compound, system, method, remark, result
w-GaN:Sc with Sc at 41.7% of cation sites, "(0001) film, +1% biaxial strain, one Ga28Sc20N48 SQS", r²SCAN+rVV10, not checked against measurements, longitudinal sound speed along c at open circuit 6.72 km/s
SiI4 adsorbate on the clean (0001) surface of ruthenium, "coverage 0.99 per nm², reacted: split into Si (on Ru) and 4 × I (on Ru), 4 I-Si bonds opened", vdW-DF2, -, shortest bond from adsorbate Si to surface Ru 2.35 Å